DFT results

A neutral vacant Cd site (VCd) in a sheet of CdZn2Se3 (36-atom simulation cell) was studied in DFT-r2SCAN (remark: doubtful), where its work function equals 6.33 eV.

Cl substituting for B (ClB) in SrPt2B (space group #153) (site fraction 1/9) was studied in PET-OMAD-S (machine-learned potential), where its substitution energy equals 0.88 eV.